Computed values

Calculations on silver ditungstate (Ag2W2O7) (P-1, triclinic) with DD-r²SCANH with spin-orbit coupling yield a lowest direct band-to-band transition energy minus band gap in DD-r2SCANH of 0.08 eV.
With DD-r²SCANH with spin-orbit coupling, we obtain for RuAl3 (P4_2/mnm, tetragonal) a lowest direct band-to-band transition energy minus band gap in DD-r2SCANH of 0.72 eV.
Calculations on Mg2Zn3Te5 (C2) with DD-r²SCANH with spin-orbit coupling yield a lowest direct band-to-band transition energy minus band gap in DD-r2SCANH of 0.00 eV.
With DD-r²SCANH, we obtain for CaSc2O4 (Fd-3m) a lowest direct band-to-band transition energy minus band gap in DD-r2SCANH of 0.23 eV.
With DD-r²SCANH, we obtain for CaAl12O19 (P63/mmc) a lowest direct band-to-band transition energy minus band gap in DD-r2SCANH of 0.00 eV.
With DD-r²SCANH with spin-orbit coupling, we obtain for Li2BaSiS4 (I-42m, tetragonal) a lowest direct band-to-band transition energy minus band gap in DD-r2SCANH of 0.00 eV.
Calculations on monoclinic Cu2GeS3 (Cc) with DD-r²SCANH with spin-orbit coupling yield a lowest direct band-to-band transition energy minus band gap in DD-r2SCANH of 0.00 eV.
With DD-r²SCANH with spin-orbit coupling, we obtain for Zr2Se3S3 (Pm, monoclinic) a lowest direct band-to-band transition energy minus band gap in DD-r2SCANH of 0.26 eV.
Calculations on In5As3S3 (Pmm2, orthorhombic) with DD-r²SCANH with spin-orbit coupling yield a lowest direct band-to-band transition energy minus band gap in DD-r2SCANH of 0.00 eV.
Calculations on Ba6ZrO8 (Fm-3m, cubic) with DD-r²SCANH with spin-orbit coupling yield a lowest direct band-to-band transition energy minus band gap in DD-r2SCANH of 0.00 eV.
Calculations on Al4GeO7 (Pmn2_1, orthorhombic) with DD-r²SCANH with spin-orbit coupling yield a lowest direct band-to-band transition energy minus band gap in DD-r2SCANH of 0.30 eV.
Calculations on calcium orthostannate (Ca2SnO4) (Pbam, orthorhombic) with DD-r²SCANH with spin-orbit coupling yield a lowest direct band-to-band transition energy minus band gap in DD-r2SCANH of 0.11 eV.
Calculations on TiO(SO4) (Pnma) with DD-r²SCANH yield a lowest direct band-to-band transition energy minus band gap in DD-r2SCANH of 0.00 eV.
Calculations on YAM (Y4Al2O9) (P2_1/c, monoclinic) with DD-r²SCANH with spin-orbit coupling yield a lowest direct band-to-band transition energy minus band gap in DD-r2SCANH of 0.06 eV.
Calculations on CsAsTe2 (P2_1/c, monoclinic) with DD-r²SCANH with spin-orbit coupling yield a lowest direct band-to-band transition energy minus band gap in DD-r2SCANH of 0.16 eV.
With DD-r²SCANH, we obtain for MgScO(BO3) (Pnma, orthorhombic) a lowest direct band-to-band transition energy minus band gap in DD-r2SCANH of 0.00 eV.
With DD-r²SCANH with spin-orbit coupling, we obtain for Ba3Ge2Sb4 (P2_1/c, monoclinic) a lowest direct band-to-band transition energy minus band gap in DD-r2SCANH of 0.08 eV.
With DD-r²SCANH with spin-orbit coupling, we obtain for Sr2Ti3O8 (C2/m, monoclinic) a lowest direct band-to-band transition energy minus band gap in DD-r2SCANH of 0.22 eV.
Calculations on Pb2TeO5 (C2/c) with DD-r²SCANH with spin-orbit coupling yield a lowest direct band-to-band transition energy minus band gap in DD-r2SCANH of 0.28 eV.
Calculations on Hf3GeO8 (P-43m, cubic) with DD-r²SCANH with spin-orbit coupling yield a lowest direct band-to-band transition energy minus band gap in DD-r2SCANH of 0.03 eV.
With DD-r²SCANH with spin-orbit coupling, we obtain for Cu2SiS3 (Cmc2_1, orthorhombic) a lowest direct band-to-band transition energy minus band gap in DD-r2SCANH of 0.23 eV.
Calculations on epsilon-Ag2V4O11 (C2/m) with DD-r²SCANH with spin-orbit coupling yield a lowest direct band-to-band transition energy minus band gap in DD-r2SCANH of 0.18 eV.
Calculations on barium peroxide (BaO2) (Pa-3, cubic) with DD-r²SCANH with spin-orbit coupling yield a lowest direct band-to-band transition energy minus band gap in DD-r2SCANH of 0.00 eV.
With DD-r²SCANH with spin-orbit coupling, we obtain for PtSnS (P2_13, cubic) a lowest direct band-to-band transition energy minus band gap in DD-r2SCANH of 0.30 eV.
Calculations on BaAl2Sb2O7 (R32, rhombohedral) with DD-r²SCANH with spin-orbit coupling yield a lowest direct band-to-band transition energy minus band gap in DD-r2SCANH of 0.36 eV.
With DD-r²SCANH with spin-orbit coupling, we obtain for Mg3Al2Se6 (R3, rhombohedral) a lowest direct band-to-band transition energy minus band gap in DD-r2SCANH of 0.02 eV.
Calculations on ZnTe6O13 (R-3, rhombohedral) with DD-r²SCANH with spin-orbit coupling yield a lowest direct band-to-band transition energy minus band gap in DD-r2SCANH of 0.04 eV.
With DD-r²SCANH with spin-orbit coupling, we obtain for K2AgRhBr6 (P-3m1) a lowest direct band-to-band transition energy minus band gap in DD-r2SCANH of 0.10 eV.
Calculations on AgHg2GaS4 (I-42m, tetragonal) with DD-r²SCANH with spin-orbit coupling yield a lowest direct band-to-band transition energy minus band gap in DD-r2SCANH of 0.01 eV.
Calculations on ScAlO3 perovskite (Pnma) with DD-r²SCANH yield a lowest direct band-to-band transition energy minus band gap in DD-r2SCANH of 0.17 eV.
With DD-r²SCANH, we obtain for Mg3V2O8 (Cmce) a lowest direct band-to-band transition energy minus band gap in DD-r2SCANH of 0.01 eV.
With DD-r²SCANH with spin-orbit coupling, we obtain for BaSrZrSnO6 (F-43m, cubic) a lowest direct band-to-band transition energy minus band gap in DD-r2SCANH of 0.00 eV.